The V<sub>P</sub><sup>0</sup> defect in Ga<sub>3</sub>N<sub>2</sub>P in I-4m2, No. 119 (30-atom host supercell) was studied in GGA-PBEsol, where its density of states N(E) averaged over approximately E<sub>F</sub> ± 0.4 eV equals 0.160 states/eV per atom. Within r²SCAN, Cr<sub>2</sub>O<sub>3</sub> in Immm, No. 71 (remark: not the ground state) is found to have a highest spin moment of any atom of 2.881 Bohr magnetons. Measurements on Cr2O3 (R-3c) find an ordered moment of 2.8 μB (for Cr, 4.2 K). Within r²SCAN, Ca<sub>4</sub>Mg<sub>2</sub>As<sub>2</sub>BiSb in Cm, No. 8 is found to have a V/N of 28.4 Å3/atom. Within SevenNet-0 (machine-learned potential), the Rh<sub>Zn</sub> defect in zincite (ZnO) (1 out of 18) is found to have an energy of substitution of 2.93 eV. A neutral Zn-on-N antisite in AcZn2VN4 in I-42m (32-atom cell, from the pure elements) was studied in HSE (remark: doubtful: it includes the strain energy of another functional's geometry), where its formation energy equals 4.34 eV. The V<sub>Rh</sub><sup>0</sup> defect (site 3 of 3) in RuRh<sub>2</sub>Ga<sub>3</sub> in P-3m1, No. 164 (36-atom host supercell) was studied in r²SCAN+D3(BJ), where its density of states N(E) averaged over approximately E<sub>F</sub> ± 0.4 eV equals 0.295 states/eV per atom. Within r²SCAN, the Y<sub>Al</sub><sup>0</sup> defect (site 2 of 3) in CaY<sub>2</sub>Al<sub>9</sub> in R-3m, No. 166 (vs. pure elements, 48 atoms/cell) is found to have a formation energy of 0.03 eV. the (100) TiSiO<sub>4</sub> surface in P-42<sub>1</sub>m, No. 113 (film thickness 4.4 Å) was studied in r²SCAN+D3(BJ)-ATM, where its surface energy per unit area equals 1.03 J/m². Within SevenNet-l3i5+D3(BJ) (machine-learned potential), a sheet of Nb2CSTe in P3m1 (1 layer) is found to have a cleavage energy of 0.65 J/m². Zn substituting for Cd in CdHg3STe3 in Amm2 (1 in 4) was studied in r²SCAN, where its energy of substitution equals 0.22 eV. Within HSE12s, the (11-20) HfZrCSb surface in P-3m1, No. 164 (film thickness 5.1 Å) is found to have a vacuum work function of 3.90 eV. Within r²SCAN+SOC, the (001) MoPd<sub>12</sub> surface in Im-3, No. 204 (film thickness 11.0 Å) (remark: doubtful: it includes the strain energy of another functional's geometry) is found to have a surface energy per unit area of 1.82 J/m². Within HLE17, Ba3CaTe4 in Cmmm (remark: doubtful) is found to have an electron effective mass of 0.48 m_0. the (001) LuNbO<sub>4</sub> surface in C2/m, No. 12 (film thickness 6.7 Å) was studied in HSE, where its surface energy per unit area equals 1.09 J/m². the (100) CdGaNO surface in Pca2<sub>1</sub>, No. 29 (film thickness 11.6 Å) was studied in SOGGA (remark: doubtful: it includes the strain energy of another functional's geometry), where its surface energy per unit area equals 1.22 J/m². Within GGA-PBEsol, the Ag<sub>Mg</sub> defect in Cs<sub>3</sub>MgH<sub>5</sub> in I4/mcm, No. 140 (1 out of 4) (remark: doubtful: the moment doesn't fit the electron count, so bands are partly filled on this k-mesh) is found to have a cell spin magnetic moment of 0.890 Bohr magnetons and a highest spin moment of any atom of 0.177 Bohr magnetons. Y<sub>2</sub>GaTe in Cmcm, No. 63 was studied in GGA-PBEsol, where its density of states N(E) averaged over approximately E<sub>F</sub> ± 0.2 eV equals 0.661 states/eV per atom, its Voigt–Reuss–Hill shear modulus equals 42.42 GPa, its Young's modulus (Voigt–Reuss–Hill average) equals 105.8 GPa, its Poisson's ratio (Voigt–Reuss–Hill average) equals 0.247, its polycrystalline longitudinal elastic wave velocity v<sub>l</sub> equals 4.545 km s⁻¹ and its shear sound speed (polycrystalline) equals 2.634 km s⁻¹. A neutral Cr vacancy in WCr2BiO8 in Cmmm (24-atom cell) was studied in GGA-PBEsol, where its average outward movement of the atoms coordinating the defect site equals 0.299 Å and its largest atomic shift in the host crystal equals 0.478 Å. Within GGA-PBEsol, YRhGe in Pnma, No. 62 is found to have a density of states N(E) averaged over approximately E<sub>F</sub> ± 0.4 eV of 0.527 states/eV per atom. A neutral Si vacancy (site 4 of 4) in NbSi4C5 in P3m1 (70-atom cell, from the pure elements) was studied in r²SCAN, where its formation energy equals 7.59 eV. Within HISS, the (100) CsGdTe<sub>4</sub> surface in P4/nbm, No. 125 (film thickness 6.8 Å) is found to have a highest spin moment of any atom of 7.088 Bohr magnetons. Within r²SCAN+SOC, the V<sub>Te</sub><sup>0</sup> defect (next to 1 Ag, 2 Ge and 3 La) in LaAgGeTe<sub>3</sub> in P2<sub>1</sub>/m, No. 11 (vs. pure elements, 24 atoms/cell) (remark: doubtful: it includes the strain energy of another functional's geometry) is found to have a formation energy of 2.39 eV. Within HSE, Ga<sub>4</sub>B<sub>2</sub>N<sub>4</sub>AsP in Cm, No. 8 is found to have an average distance from P to its 2 nearest neighbors of 1.985 Å and an average distance from As to its 2 nearest neighbors of 2.062 Å. the (101) Ca<sub>4</sub>AuZn surface in P4/mmm, No. 123 (film thickness 10.5 Å) was studied in rev-vdW-DF2, where its vacuum work function equals 2.88 eV.